First-principles data

the gas-phase oxidative addition Rh(CH2CHCH2)(CO)2 + CH4 → RhH(CH2CHCH2)(CH3)(CO)2 | CCSD(T)//ωB97X-D3(BJ) (remark: the same calculation in ωB97M-V missed its lab check on transition metals' reaction enthalpies; a species has a lower, rearranged form) | enthalpy of reaction at 298 K 107.8 kJ/mol
amorphous In-Ga-O with In:Ga = 1:2, Ga atom (bonded to 4 O; 2.37 Å from the defect) at interstitial H (charge -1; as a hydroxyl; nearest metals Ga at 2.4 Å, Ga at 2.5 Å, Ga at 2.5 Å, In at 2.9 Å and Ga at 3.2 Å) | LAK on r2SCAN geometries (remark: such values missed their lab check; a learned potential made the glass; metals trap two of the electrons, and in HSE06 such forms are almost never as stable as charge +1) | ⁷¹Ga quadrupolar coupling constant C_Q 21.6 MHz
amorphous In-Ga-O with In:Ga = 1:1, O atom (bonded to 1 In and 2 Ga; 3.86 Å from the defect) at an O vacancy with one H 3.2 Å away (charge -1; as H on metal; the missing O was bonded to 1 In and 2 Ga; the metals nearest to the vacant site are In at 1.7 Å, Ga at 1.7 Å, Ga at 2.2 Å, Ga at 2.6 Å and Ga at 3.5 Å) | HSE06 on r2SCAN geometries (remark: such values missed their lab check; a learned potential made the glass; metals trap two of the electrons, and in HSE06 such forms are almost never as stable as charge +1; includes a lasting rearrangement of the glass) | nuclear quadrupole coupling constant C_Q of ¹⁷O 3.26 MHz
the reaction SiH4* → SiH3* + H* on Co/Si-terminated CoSi(100) precovered with 4.3 PF3 per nm², 1.17 nm² cell | harmonic transition-state theory on r2SCAN+rVV10//rev-vdW-DF2 (remark: the same calculation in rev-vdW-DF2 missed its lab check on clean surfaces' barriers; the slab's lower magnetic state isn't used) | log10 of the forward rate constant in s⁻¹ at 200 °C 12.1 | log10 of the forward rate constant in s⁻¹ at 300 °C 12.2 | log10 of the forward rate constant in s⁻¹ at 400 °C 12.3 | log10 of the reverse rate constant in s⁻¹ at 300 °C, per site at unit coverages 10.0 | log10 of the probability of reaction per impinging gas molecule at 300 °C, provided the layer does not block it 0.0
bare Rh(111), Cu atom (in C5H7CuO2; bonded to 2 O, and to 3 Rh of the surface) of the adsorbed product of the step Cu(acac)2 → Cu(acac)* + acac*, coverage 1.01 per nm² | r2SCAN ΔSCF on r2SCAN+rVV10 geometries (remark: its lab check passed, but had no case like this; its calibration, in a metal, may not carry over; the product may have lower forms; less sure for a transition metal in a compound) | binding energy of the Cu 2p3/2 photoemission line (zero at the Fermi level, calibrated using one measured line) 931.55 eV
bilayer of ZrSSe (S-Zr-Se from the bottom) on GaSe sliding from AbbA BcA to AbbA CaB stacking, stacking listed bottom to top, anions in uppercase, layers strained to a common in-plane lattice constant | r2SCAN+rVV10 (remark: not checked against measurements) | lattice constant 3.742 Å | GaSe layer biaxial strain -0.22 % | in-plane biaxial strain of the ZrSSe (S-Zr-Se, bottom to top) layer 0.25 % | magnitude of the vacuum-level difference across a freestanding ZrSSe layer on this lattice 0.076 V | change in the electrostatic potential jump, upper minus lower vacuum 35.4 mV | switchable P_2D (half the absolute change in vertical dipole per area) 0.157 pC/m
hexagonal La2O3 (P-3m1), Hf on La's site next to a vacancy of La, charge +1, spin 1/2, about C1 symmetry | r2SCAN on HSE06 geometries (remark: a lower, rearranged state exists) | combined contribution of all hafnium atoms to the net spin magnetisation 0.00 electrons | combined contribution of all lanthanum atoms to the net spin magnetisation 0.00 electrons | combined contribution of all oxygen atoms to the net spin magnetisation 1.00 electrons
hydroxylated α-Al2O3(0001) (15.3 bridging OH/nm²), band of the C-C stretch of CH bonded to two C and Ru (one mode per cell) at the reacting site after the step O-H* + RuCp2 → O-Ru(C5H5)* + CpH, slab model with a cell area of 1.4 nm² | r2SCAN+rVV10 (remark: such values missed their lab check in r2SCAN+rVV10; the product may have lower forms) | ω_harm 1113 cm-1 | harmonic vibrational frequency upon H-to-D isotopic substitution 1056 cm-1
gaseous AuCl2, name: gold dichloride | binary-encounter-Bethe (BEB) theory on Hartree-Fock orbitals with an ωB97M-V threshold (remark: not checked against measurements) | total electron impact ionisation cross-section at 12 eV 0.0677 Å² | total electron impact ionisation cross-section at 15 eV 1.06 Å²
Si(111), with one OH on each top Si atom, ordered monolayer of the silanetriol C10H7F17O3Si (O-H* + R-Si(OH)3 → O-Si(OH)2R* + H2O, R = 1H,1H,2H,2H-perfluorodecyl), molecules packed at 3.13 per nm², 2 to a cell | rev-vdW-DF2 (remark: this kind of calculation missed its lab check; such tilts were far too large; the silanes aren't cross-linked) | mean θ_tilt (tail axis to surface normal) 35.5 deg
Ti2AlN (P63/mmc), interstitial O atom, in equilibrium with O2 at 1 bar, compound phases excluded | r2SCAN+rVV10 on rescaled r2SCAN geometries (remark: not checked against measurements; beyond the dilute limit, so only a formal value) | log₁₀ solubility of O (O/host atomic ratio) at 100 °C 47.1 | log₁₀ solubility of O (O/host atomic ratio) at 400 °C 23.8 | log₁₀ solubility of O (O/host atomic ratio) at 800 °C 13.0
In in place of one Ti atom in the top plane of the Si/Ti-terminated C54-TiSi2(131) surface, axes a < b < c | r2SCAN+rVV10 on rescaled rev-vdW-DF2 geometries (remark: the same calculation in rev-vdW-DF2 missed its lab check on pure metals) | substitution energy E_sub with InH3 gas minus 3/2 H2 as the In reservoir and solid Ti as the Ti reservoir -0.83 eV | segregation energy relative to the equivalent site 4.6 Å below the surface (negative if this site is favored) -2.69 eV
amorphous In-Ga-Zn oxide (In:Ga:Zn = 1:1:4), O atom (bonded to 1 In and 3 Zn; 3.58 Å from the defect) at interstitial H (charge -1; as H on metal; nearest metals Zn at 1.9 Å, In at 1.9 Å, Zn at 2.2 Å, Zn at 2.5 Å and Zn at 3.2 Å) | HSE06 on r2SCAN geometries (remark: such values missed their lab check; a learned potential made the glass; usually not the lowest form at this charge; includes a lasting rearrangement of the glass; the sign means little, as η is near 1) | nuclear quadrupole coupling constant C_Q of ¹⁷O -2.69 MHz
reaction Ru(CH3)Cp(CO)2* + O* → Ru(cyclo[CCHCHCHCH])(CH3)(CO)2* + OH* on Ru(0001) precovered with 10.1 O per nm², periodic surface cell of 1.59 square nanometres | r2SCAN+rVV10//rev-vdW-DF2 (remark: the same calculation in rev-vdW-DF2 missed its lab check on clean surfaces' barriers; the clean surface's cell may differ in width; it binds differently on the clean surface) | coverage-induced shift of the transition-state energy from its clean-surface value, both relative to the gas phase 2.75 eV
zircon (ZrSiO4), complex of a missing O atom and an interstitial H atom, charge -3, C1 symmetry, atom: the defect's H, with 1 Si, 2 Zr and 1 O as neighbours | DFT-r2SCAN | largest wavenumber from the one-atom partial Hessian (rest of the lattice frozen) 1646 cm-1 | single-atom vibrational frequency along the axis of intermediate stiffness with all other atoms frozen 1219 cm-1 | Einstein-oscillator wavenumber ν̃_E for one atom vibrating along its axis of smallest force constant in an otherwise rigid lattice 680 cm-1
V_O + Cl near the interface of a-HfO2 on a-SiO2, 5.5 Å into the a-HfO2 from interface 1 | HISS (remark: one site in one model; includes a wider rearrangement of the stack; its depth differs with its charge; not checked against measurements) | Cl binding energy with E_F at the conduction band edge of a-HfO2 (free-atom reference, positive = bound) 4.10 eV
freestanding (110)-oriented rutile GeO2 (P42/mnm) film 6 cation layers thick, 2×1 cell with bare faces: 2 Al substituted for Ge, 1 V_O, 36 Å² cell, dopant layer = 2nd cation layer from the surface | one-shot HSE06 on r2SCAN+rVV10 orbitals and geometries (remark: not checked against measurements) | solution energy (taking up corundum and giving off rutile GeO2) 0.515 eV per Al
product-side complex on the gas-phase silylation pathway from Al(CH3)2Cl + Si2Cl6 to Al(SiCl3)(CH3)2 + SiCl4, total electron spin 0 | ωB97X-D3(BJ) | Al–Cl distance (bond broken in the reaction) 2.61 Å | Mayer bond order of the Al–Cl bond broken in the reaction 0.27 | length of the Si-Si bond cleaved in the reaction 4.54 Å | Mayer BO for the Si-Si bond that undergoes cleavage 0.00 | separation of the aluminum and silicon atoms between which the reaction forms a bond 2.45 Å | Mayer bond order of the Al–Si bond formed in the reaction 0.79
tantalum disilicide (P6222), one H atom captured by the Si monovacancy, H coordinated by 2 Ta and 2 Si | DFT-r2SCAN | minimum H-Ta distance 1.93 Å | minimum H-Si distance 2.38 Å | H offset from the closest perfect-lattice Si position (a vacancy) 1.15 Å
amorphous phase of In-Ga-Zn-O with 5:1:6 cation stoichiometry, O atom (bonded to 2 In and 1 Zn at 1.94 to 2.15 Å), melt-quench model no. 7, without defects | DFT-r2SCAN (remark: such values missed their lab check; a learned potential made the glass) | nuclear quadrupole coupling constant C_Q of ¹⁷O 4.56 MHz | EFG tensor asymmetry 0.48
cyclo[CH2CH2CH2CH2CH2]* → cyclo[CH2CH2CH2CH2CH]* + H* step on η2-CuAl(001) (Al/Cu termination, axes b < c < a) | rev-vdW-DF2 (remark: not checked against measurements) | energy of reaction with all species adsorbed separately -0.10 eV
amorphous phase of In-Ga-Zn-O with 2:3:1 cation stoichiometry, O atom (bonded to 1 In and 2 Ga at 1.84 to 2.16 Å), melt-quench model no. 6, without defects | DFT-r2SCAN (remark: such values missed their lab check; a learned potential made the glass) | nuclear quadrupole coupling constant C_Q of ¹⁷O 5.16 MHz | EFG tensor asymmetry 0.24
hydroxylated monoclinic ZrO2(001), with 7.5 bridging OH per nm², after replacing 7.5 OH per nm² by F, 1.07 nm² cell | rev-vdW-DF2//r2SCAN+rVV10 | shift of the vacuum level from the unmodified surface, relative to the potential deep in the slab 0.87 eV
niobium (Im-3m), Mo_Nb at the 1/2⟨111⟩ edge dislocation, b = 1/2⟨111⟩, line direction ⟨112⟩, slip plane (110), defect spacing of 8.0 Å along the line | DFT-PBEsol (remark: the same calculation in r2SCAN missed its lab check in other metals; only the best place tried, as it's hardly bound or is repelled) | binding energy to the dislocation (positive = attractive) 0.01 eV